Simulation summary

## ordered Hf0.5Zr0.5N (100) (Pmmn), slab thickness = 4.7 Å
GGA-PBE results
DOS within ~0.2 eV of E_F: 0.599 states/eV per atom

## HfTaSe4 (P2/m), 2D sheet, 1 monolayer
GGA-PBEsol results
remark: doubtful: the k-mesh, or the interpolation on it, may be too coarse
DOS within ~0.2 eV of E_F: 0.390 states/eV per atom

## MoCrAl (I4mm)
GGA-PBE results
DOS within ~0.2 eV of E_F: 0.867 states/eV per atom
avg. Fermi velocity v_F: 2.856 10⁵ m/s

## FeNiB2 (010) (Amm2), slab thickness = 7.1 Å
GGA-PBEsol results
DOS within ~0.2 eV of E_F: 0.591 states/eV per atom
spin polarization near the Fermi level: -23.29 %
largest single-site spin moment (m_max): 1.911 Bohr magnetons

## AuSn2 (100) (Pbca), slab thickness = 7.1 Å
GGA-PBE results
DOS within ~0.2 eV of E_F: 0.472 states/eV per atom

## Li (Im-3m), (110) surface, 4.9 Å film
r²SCAN results
DOS within ~0.2 eV of E_F: 0.471 states/eV per atom

## RuCo3Al4 (110) (P4/mmm), slab thickness = 6.1 Å
GGA-PBEsol results
DOS within ~0.2 eV of E_F: 1.025 states/eV per atom

## niobium disulphide (R-3m), 2D sheet, number of layers: 3
PBE+D3(BJ) results
DOS within ~0.2 eV of E_F: 0.573 states/eV per atom

## L12 Fe3Ni (Pm-3m), (111) surface, 6.2 Å film
GGA-PBE results
DOS within ~0.2 eV of E_F: 1.300 states/eV per atom
spin polarization near the Fermi level: -65.30 %
largest single-site spin moment (m_max): 2.724 Bohr magnetons

## dhcp cobalt (0001) (P63/mmc), slab thickness = 13.9 Å
AM05 results
DOS within ~0.2 eV of E_F: 0.879 states/eV per atom
spin polarization near the Fermi level: -60.97 %
largest single-site spin moment (m_max): 1.653 Bohr magnetons

## CoCrSi2 (100) (P21), slab thickness = 4.6 Å
GGA-PBE results
DOS within ~0.2 eV of E_F: 0.915 states/eV per atom
spin polarization near the Fermi level: -13.16 %
largest single-site spin moment (m_max): 1.916 Bohr magnetons

## AuPdSn2 (P-3m1)
WC results
DOS within ~0.2 eV of E_F: 0.382 states/eV per atom
avg. Fermi velocity v_F: 8.859 10⁵ m/s

## CuAu3 (Pm-3m)
r²SCAN results
remark: doubtful
DOS within ~0.2 eV of E_F: 0.233 states/eV per atom

## MnPtSb (F-43m), (110) surface, 6.6 Å film
r²SCAN results
remark: doubtful
DOS within ~0.2 eV of E_F: 0.343 states/eV per atom
spin polarization near the Fermi level: 26.88 %

## ferrous sulfide (P4/nmm), 2D sheet, number of layers: 2
LDA results
remark: doubtful
DOS within ~0.2 eV of E_F: 0.496 states/eV per atom

## ZrTiSi2 (Pmn21)
AM05 results
DOS within ~0.2 eV of E_F: 0.305 states/eV per atom

## TiCrSb2 (P-3m1)
GGA-PBE results
remark: doubtful
DOS within ~0.2 eV of E_F: 0.475 states/eV per atom
avg. Fermi velocity v_F: 2.440 10⁵ m/s
spin polarization near the Fermi level: -12.38 %
largest single-site spin moment (m_max): 2.928 Bohr magnetons

## PtCuSn2 (11-20) (P-3m1), slab thickness = 4.1 Å
GGA-PBE results
DOS within ~0.2 eV of E_F: 0.397 states/eV per atom

## Pt2Al3 (10-10) (P-3m1), slab thickness = 11.0 Å
GGA-PBE results
remark: doubtful: the k-mesh, or the interpolation on it, may be too coarse
DOS within ~0.2 eV of E_F: 0.294 states/eV per atom

## CoPtGeSi (Pmc21), (010) surface, 12.1 Å film
GGA-PBEsol results
DOS within ~0.2 eV of E_F: 0.351 states/eV per atom

## hcp elemental silver (P63/mmc)
LDA results
DOS within ~0.2 eV of E_F: 0.294 states/eV per atom
avg. Fermi velocity v_F: 13.13 10⁵ m/s

## MnSb4 (110) (C2/m), slab thickness = 11.8 Å
RPBE results
DOS within ~0.2 eV of E_F: 0.506 states/eV per atom
spin polarization near the Fermi level: 3.61 %
largest single-site spin moment (m_max): 3.450 Bohr magnetons

## Ti2CO (R-3m)
GGA-PBE results
DOS within ~0.2 eV of E_F: 0.415 states/eV per atom
avg. Fermi velocity v_F: 4.893 10⁵ m/s

## Co3Pd2 (I4/mmm)
GGA-PBEsol results
DOS within ~0.2 eV of E_F: 0.983 states/eV per atom
spin polarization near the Fermi level: -67.90 %
largest single-site spin moment (m_max): 1.871 Bohr magnetons

## WMoO5 (Amm2)
vdW-DF2 results
DOS within ~0.2 eV of E_F: 0.299 states/eV per atom

## AgCuIn4 (100) (I422), slab thickness = 13.5 Å
AM05 results
remark: doubtful
DOS within ~0.2 eV of E_F: 0.408 states/eV per atom

## Pt2Si (I4/mmm)
GGA-PBEsol results
DOS within ~0.2 eV of E_F: 0.249 states/eV per atom
avg. Fermi velocity v_F: 10.50 10⁵ m/s

## dihafnium silicide, slab cut parallel to the (101) plane, approximately 10 Å thick
GGA-PBE results
DOS within ~0.2 eV of E_F: 0.609 states/eV per atom

## ordered W0.5Mo0.5 (010) (Cmmm), slab thickness = 4.5 Å
PW91 results
remark: doubtful
DOS within ~0.2 eV of E_F: 1.022 states/eV per atom

## Cs2Rb (Fmmm)
GGA-PBE results
remark: doubtful
DOS within ~0.2 eV of E_F: 1.074 states/eV per atom

## CoCuAl2 (110) (P4/mmm), slab thickness = 6.1 Å
GGA-PBEsol results
DOS within ~0.2 eV of E_F: 0.566 states/eV per atom
spin polarization near the Fermi level: -8.44 %
largest single-site spin moment (m_max): 0.234 Bohr magnetons

## potassium metal (001) (Im-3m), slab thickness = 15.6 Å
r²SCAN results
remark: doubtful: the k-mesh, or the interpolation on it, may be too coarse
DOS within ~0.2 eV of E_F: 0.908 states/eV per atom